Simulation summary

1. Ru₂PtTiSi₄ (Pm, No. 6): MACE-MPA-0 (machine-learned potential) Voigt–Reuss–Hill shear modulus 71.40 GPa, E_VRH 186.5 GPa, Poisson's ratio from the Hill-averaged bulk and shear moduli 0.306, longitudinal sound velocity vl (polycrystalline) 5.654 km/s, shear sound speed (polycrystalline) 2.989 km/s, Debye temperature from elastic wave velocities 408.2 K
2. InAlS₂ (R3̄m, No. 166), on the lattice of ScInS2: DFT (PBEsol) Voigt–Reuss–Hill shear modulus 21.06 GPa, E_VRH 54.52 GPa, C11 77.55 GPa, C12 26.98 GPa, C13 26.03 GPa, C33 85.60 GPa
3. Sn₇Ge₆Si (R3m, No. 160): PET-MAD-S 1.6 (machine-learned potential) Voigt–Reuss–Hill shear modulus 25.41 GPa, E_VRH 65.27 GPa, C11 87.60 GPa, C12 34.27 GPa, C13 28.58 GPa, C33 95.54 GPa
4. Cu₂MoZr₅ (I4/mmm, No. 139): MACE-MPA-0 (machine-learned potential) Voigt–Reuss–Hill shear modulus 28.72 GPa, E_VRH 78.61 GPa, C11 162.3 GPa, C12 84.25 GPa, C13 80.94 GPa, C33 105.9 GPa
5. BiLa₆SbO₆ (Cm, No. 8): MACE-MPA-0 (machine-learned potential) Voigt–Reuss–Hill shear modulus 28.48 GPa, E_VRH 75.87 GPa, Poisson's ratio from the Hill-averaged bulk and shear moduli 0.332, longitudinal sound velocity vl (polycrystalline) 4.120 km/s, shear sound speed (polycrystalline) 2.066 km/s, Debye temperature from elastic wave velocities 244.7 K
6. Sn₂Hg₂SeTe₃ (C2/m, No. 12): MACE-MPA-0 (machine-learned potential) Voigt–Reuss–Hill shear modulus 12.32 GPa, E_VRH 33.26 GPa, Poisson's ratio from the Hill-averaged bulk and shear moduli 0.349, longitudinal sound velocity vl (polycrystalline) 2.632 km/s, shear sound speed (polycrystalline) 1.266 km/s, Debye temperature from elastic wave velocities 136.8 K
7. SnBr₂I₂ (C2/c, No. 15): PET-OMAD-S+D3(BJ) (machine-learned potential) Voigt–Reuss–Hill shear modulus 6.67 GPa, E_VRH 16.71 GPa, Poisson's ratio from the Hill-averaged bulk and shear moduli 0.253
8. NiCoTa (Cmcm, No. 63): EAM (force field) (remark: doubtful: it relaxed to a cell whose proportions differ from the given one's by over 8%) Voigt–Reuss–Hill shear modulus 48.52 GPa, E_VRH 133.3 GPa, Poisson's ratio from the Hill-averaged bulk and shear moduli 0.374, longitudinal sound velocity vl (polycrystalline) 4.362 km/s, shear sound speed (polycrystalline) 1.957 km/s, Debye temperature from elastic wave velocities 279.2 K
9. TlCuS₂ (P4̄m2, No. 115): PBEsol+D3(BJ) Voigt–Reuss–Hill shear modulus 21.22 GPa, E_VRH 58.14 GPa, C11 112.5 GPa, C12 45.02 GPa, C13 66.10 GPa, C33 91.11 GPa
10. Sn₅Si₈C (R3m, No. 160): SevenNet-0 (machine-learned potential) (remark: doubtful: it relaxed to a cell whose proportions differ from the given one's by over 8%) Voigt–Reuss–Hill shear modulus 16.75 GPa, E_VRH 45.75 GPa, C11 70.89 GPa, C12 40.20 GPa, C13 49.00 GPa, C33 108.2 GPa
11. SnIr₇ (Fm3̄m, No. 225): SevenNet-0 (machine-learned potential) Voigt–Reuss–Hill shear modulus 61.37 GPa, E_VRH 172.6 GPa, C11 364.2 GPa, C12 277.4 GPa, C44 77.41 GPa, Poisson's ratio from the Hill-averaged bulk and shear moduli 0.406
12. Bi₆S₂Te₇ (C2/m, No. 12): MACE-MPA-0+D3(BJ) (machine-learned potential) Voigt–Reuss–Hill shear modulus 16.64 GPa, E_VRH 43.33 GPa, Poisson's ratio from the Hill-averaged bulk and shear moduli 0.302
13. AlB₄Sb₅ (Imm2, No. 44): MACE-MPA-0 (machine-learned potential) Voigt–Reuss–Hill shear modulus 42.66 GPa, E_VRH 112.5 GPa, Poisson's ratio from the Hill-averaged bulk and shear moduli 0.318, empirically predicted hardness HV 6.442 GPa, longitudinal sound velocity vl (polycrystalline) 5.370 km/s, shear sound speed (polycrystalline) 2.773 km/s
14. PtRh₅TaTi (Pmm2, No. 25): PET-OMat-S (machine-learned potential) Voigt–Reuss–Hill shear modulus 144.1 GPa, E_VRH 359.4 GPa, Poisson's ratio from the Hill-averaged bulk and shear moduli 0.247, longitudinal sound velocity vl (polycrystalline) 5.681 km/s, shear sound speed (polycrystalline) 3.294 km/s, Debye temperature from elastic wave velocities 444.6 K
15. RbCsI₂O₆ (Pm, No. 6): MACE-MPA-0+D3(BJ) (machine-learned potential) Voigt–Reuss–Hill shear modulus 15.47 GPa, E_VRH 38.27 GPa, Poisson's ratio from the Hill-averaged bulk and shear moduli 0.237, longitudinal sound velocity vl (polycrystalline) 3.074 km/s, shear sound speed (polycrystalline) 1.806 km/s, Debye temperature from elastic wave velocities 220.0 K
16. ZnSnSe₂ (P3m1, No. 156): PET-OMAD-S+D3(BJ) (machine-learned potential) Voigt–Reuss–Hill shear modulus 15.06 GPa, E_VRH 39.36 GPa, C11 71.77 GPa, C12 35.13 GPa, C13 16.93 GPa, C33 42.19 GPa